First-principles data

1. Sn2Hg2Sr in C2/m, electrons as charge carriers: r²SCAN with spin–orbit coupling (remark: The undoped crystal's own electrons and holes change the coefficient by 10 μV/K or more up to 10²¹ per cm³ at 300 K, up to 10²¹ at 600 K and up to 10²¹ at 900 K, and the second set's often at heavier doping and lower temperature too. Those values hang on the overlap, and on giving electrons and holes the same relaxation time. r2SCAN can close a real gap) maximum power factor per unit relaxation time (PF/τ) at 900 K 2.4 ×10¹⁰ W/(m K² s)
2. ordered Mg0.2Cd0.8Te in R3m, valence-band holes: r²SCAN with spin–orbit coupling maximum PF/τ at 600 K with a Seebeck coefficient of at least 100 μV/K in magnitude 11 ×10¹⁰ W/(m K² s)
3. KB21H18 in C2, electrons: r²SCAN with spin–orbit coupling maximum power factor per unit relaxation time (PF/τ) at 300 K 8.2 ×10¹⁰ W/(m K² s), maximum power factor per unit relaxation time (PF/τ) at 600 K 6.9 ×10¹⁰ W/(m K² s), maximum power factor per unit relaxation time (PF/τ) at 900 K 5.9 ×10¹⁰ W/(m K² s)
4. YAgP2S6 in P-31c, holes: HSE06 with spin–orbit coupling maximum power factor per unit relaxation time (PF/τ) at 600 K 23 ×10¹⁰ W/(m K² s)
5. dimagnesium plumbide (Mg2Pb) in Fm-3m, electrons as charge carriers: HSE06 with spin–orbit coupling maximum power factor per unit relaxation time (PF/τ) at 300 K 18 ×10¹⁰ W/(m K² s), maximum power factor per unit relaxation time (PF/τ) at 600 K 67 ×10¹⁰ W/(m K² s), maximum power factor per unit relaxation time (PF/τ) at 900 K 130 ×10¹⁰ W/(m K² s)
6. Ca5Si2N6 in C2/m, valence-band holes: HSE06 with spin–orbit coupling maximum power factor per unit relaxation time (PF/τ) at 900 K 24 ×10¹⁰ W/(m K² s)
7. HgTlAsS3 in Cmce, electrons as charge carriers: r²SCAN with spin–orbit coupling maximum power factor per unit relaxation time (PF/τ) at 300 K 13 ×10¹⁰ W/(m K² s), maximum power factor per unit relaxation time (PF/τ) at 600 K 27 ×10¹⁰ W/(m K² s), maximum power factor per unit relaxation time (PF/τ) at 900 K 37 ×10¹⁰ W/(m K² s)
8. Ta3Bi7O18 in C2/m, electrons as charge carriers: HSE06 maximum power factor per unit relaxation time (PF/τ) at 300 K 5.2 ×10¹⁰ W/(m K² s), maximum power factor per unit relaxation time (PF/τ) at 600 K 12 ×10¹⁰ W/(m K² s), maximum power factor per unit relaxation time (PF/τ) at 900 K 16 ×10¹⁰ W/(m K² s)
9. 10H-SiC in P3m1, holes: HSE06 with spin–orbit coupling maximum power factor per unit relaxation time (PF/τ) at 300 K 11 ×10¹⁰ W/(m K² s), maximum power factor per unit relaxation time (PF/τ) at 600 K 29 ×10¹⁰ W/(m K² s)
10. CaBi2Se4 in R-3m, electrons: HSE06 with spin–orbit coupling maximum power factor per unit relaxation time (PF/τ) at 600 K 6.3 ×10¹⁰ W/(m K² s), maximum power factor per unit relaxation time (PF/τ) at 900 K 13 ×10¹⁰ W/(m K² s)
11. Ca3Ga5 in Cmcm, holes: HSE06 with spin–orbit coupling maximum power factor per unit relaxation time (PF/τ) at 300 K 0.59 ×10¹⁰ W/(m K² s), maximum power factor per unit relaxation time (PF/τ) at 600 K 2.4 ×10¹⁰ W/(m K² s), maximum power factor per unit relaxation time (PF/τ) at 900 K 5.6 ×10¹⁰ W/(m K² s)
12. Nb3LaO9 in P21/m, valence-band holes: r²SCAN with spin–orbit coupling (remark: The holes are so heavy that they may hop rather than move in bands, which the calculation assumes) maximum power factor per unit relaxation time (PF/τ) at 300 K 17 ×10¹⁰ W/(m K² s), maximum power factor per unit relaxation time (PF/τ) at 600 K 23 ×10¹⁰ W/(m K² s), maximum power factor per unit relaxation time (PF/τ) at 900 K 25 ×10¹⁰ W/(m K² s)